According to PBE0-D3(BJ), gaseous B(nBu)Cl2 has a dipole moment of 1.55 D, a HOMO energy of -8.76 eV, a theoretical HOMO-LUMO gap of 7.52 eV, a zero-point energy of 338.9 kJ/mol, a standard entropy at 298 K of 398 J/(mol K) and a harmonic wavenumber of the strongest infrared band of 941 cm-1.
At the ωB97M-V without VV10//ωB97X-D3(BJ) level, gaseous GaH2Me (name: dihydrido(methyl)gallium) shows a dipole moment of 0.67 D.
At the ωB97M-V without VV10//ωB97X-D3(BJ) level, gaseous TeO2 (name: tellurium dioxide) shows a dipole moment of 4.24 D.
According to ωB97M-V without VV10//ωB97X-D3(BJ), gaseous MoO(NH2)2 (name: diamidooxomolybdenum) (remark: a ground state's spin is unsure) has a dipole moment of 3.24 D.
At the PBE0-D3(BJ) level, gaseous SiH3(nBu) shows a dipole moment of 0.98 D, a HOMO energy of -8.36 eV, a theoretical HOMO-LUMO gap of 8.18 eV, a zero-point energy of 385.5 kJ/mol, a standard entropy at 298 K of 358 J/(mol K) and a harmonic wavenumber of the strongest infrared band of 2207 cm-1.
At the PBE0-D3(BJ) level, gaseous HfCl3(SH) shows a dipole moment of 0.62 D, a HOMO energy of -8.25 eV, a theoretical HOMO-LUMO gap of 5.99 eV, a zero-point energy of 31.7 kJ/mol, a standard entropy at 298 K of 406 J/(mol K) and a harmonic wavenumber of the strongest infrared band of 393 cm-1.
According to rev-vdW-DF2, gaseous ZnC12H20N2S4, the monomer of Zn2(C6H10NS2)4 (C6H10NS2 has SMILES S=C([S-])N1CCCCC1) (from the crystal with space group P-1, 1 formula unit per primitive cell) has a dipole moment of 0.85 D.
At the ωB97M-V without VV10//ωB97X-D3(BJ) level, gaseous TaHCl (name: chlorohydridotantalum) (remark: a ground state's spin is unsure) shows a dipole moment of 1.73 D.
At the scalar-relativistic r2SCAN level, an isolated pair of neutral Mo and I atoms (lowest electronic state found, positive if the I end is positive) shows a dipole moment (2.4 Å apart) of -3.34 D.
At the PBE0-D3(BJ) level, gaseous NiCl2 shows a dipole moment of 0.00 D, a HOMO energy of -9.29 eV, a theoretical HOMO-LUMO gap of 4.77 eV, a zero-point energy of 6.3 kJ/mol, a standard entropy at 298 K of 284 J/(mol K) and a harmonic wavenumber of the strongest infrared band of 526 cm-1.
At the PBE0-D3(BJ) level, gaseous Ti(NMe2)2 shows a dipole moment of 0.48 D, a HOMO energy of -4.34 eV, a theoretical HOMO-LUMO gap of 3.19 eV, a zero-point energy of 424.3 kJ/mol, a standard entropy at 298 K of 429 J/(mol K) and a harmonic wavenumber of the strongest infrared band of 3002 cm-1.
According to ωB97M-V without VV10//ωB97X-D3(BJ), gaseous MoOCl(NMe2) (name: chloro(dimethylamido)oxomolybdenum) (remark: a ground state's spin is unsure) has a dipole moment of 4.38 D.
At the scalar-relativistic r2SCAN level, an isolated neutral Na–Os atom pair (μ < 0 if Os is δ−, lowest-energy electronic solution found) shows a dipole moment (0.25 Å apart) of 2.38 D, a dipole moment (0.3 Å apart) of 0.76 D, a dipole moment (0.35 Å apart) of 0.42 D, a dipole moment (0.4 Å apart) of -0.27 D, a dipole moment (0.45 Å apart) of -1.72 D and a dipole moment (0.5 Å apart) of -1.39 D.
According to PBE0-D3(BJ), gaseous NbF4I has a dipole moment of 1.66 D, a HOMO energy of -8.86 eV, a theoretical HOMO-LUMO gap of 5.22 eV, a zero-point energy of 25.6 kJ/mol, a standard entropy at 298 K of 384 J/(mol K) and a harmonic wavenumber of the strongest infrared band of 725 cm-1.
At the ωB97M-V without VV10//ωB97X-D3(BJ) level, gaseous RhCp(CO)2 (name: dicarbonyl(cyclopentadienyl)rhodium) shows a dipole moment of 2.36 D.
At the ωB97M-V without VV10//ωB97X-D3(BJ) level, gaseous CrBr4 (name: chromium tetrabromide) shows a dipole moment of 0.00 D.
According to ωB97M-V without VV10//ωB97X-D3(BJ), gaseous Ag(Me-amd) (name: (N,N'-dimethylacetamidinato)silver) has a dipole moment of 1.63 D.
According to ωB97X-D3(BJ), gaseous SiHI2CH2CH3 has a dipole moment of 1.95 D.
According to scalar-relativistic r2SCAN, an isolated pair of neutral H and Ga atoms (lowest electronic state found, positive if the Ga end is positive) has a dipole moment (0.6 Å apart) of -0.39 D, a dipole moment (0.7 Å apart) of -2.22 D, a dipole moment (0.8 Å apart) of -2.31 D, a dipole moment (0.9 Å apart) of -2.24 D, a dipole moment (1 Å apart) of -2.06 D and a dipole moment (1.1 Å apart) of -1.79 D.
At the PBE0-D3(BJ) level, gaseous InMe2(nPr) shows a dipole moment of 0.28 D, a HOMO energy of -6.61 eV, a theoretical HOMO-LUMO gap of 5.76 eV, a zero-point energy of 427.9 kJ/mol, a standard entropy at 298 K of 445 J/(mol K) and a harmonic wavenumber of the strongest infrared band of 733 cm-1.
According to ωB97M-V without VV10//ωB97X-D3(BJ), gaseous HfOCl (name: chlorooxohafnium) has a dipole moment of 4.43 D.
According to ωB97M-V without VV10//ωB97X-D3(BJ), gaseous MoCl(OH) (name: chloro(hydroxo)molybdenum) has a dipole moment of 2.66 D.
At the ωB97M-V without VV10//ωB97X-D3(BJ) level, gaseous InF3(thf) (name: trifluoro(tetrahydrofuran)indium) shows a dipole moment of 6.89 D.
According to rev-vdW-DF2, gaseous Be(BH4)2 (from the crystal with space group I41cd, 8 formula units per primitive cell) has a dipole moment of 0.00 D and a lowest harmonic wavenumber of 67 cm-1.